DFT results

decomposition of SiBr3Cl* into SiBr2Cl* and Br* over the Mo/Si-terminated (110) facet of MoSi2 in its tetragonal phase; harmonic transition-state theory on rev-vdW-DF2 (remark: this method missed its lab check on barriers; the barrier may be too low, as DFT didn't follow the whole path); log10 of the forward rate constant in s⁻¹ (200 °C): 9.9; log10 of the forward rate constant in s⁻¹ (300 °C): 10.4; log10 of the forward rate constant in s⁻¹ (400 °C): 10.7; log10 of the backward rate constant in s⁻¹ (300 °C, per site at unit coverages): 4.9; log10 of the reaction probability per collision from the gas (300 °C): 0.0
amorphous indium gallium zinc oxide with an atomic ratio of In:Ga:Zn = 2:3:1, O atom (bonded to 3 Ga; 2.48 Å from the defect) at an O vacancy holding one H (charge -1; as H on metal; the missing O was bonded to 2 In and 2 Ga; nearest metals In at 1.6 Å, In at 2.1 Å, Ga at 2.2 Å, Ga at 2.3 Å and Zn at 3.4 Å); r²SCAN (remark: not checked against measurements; a learned potential made the glass; metals trap two of the electrons, and in HSE06 such forms are almost never as stable as charge +1; without the cell's charged background, about 0.2 eV higher per unit of positive charge; with the core hole its sign may differ); initial-state O 1s binding-energy shift (relative to its element's mean in the defect-free film): -0.84 eV; initial-state O 1s binding-energy shift (relative to the same atom without the defect): 0.07 eV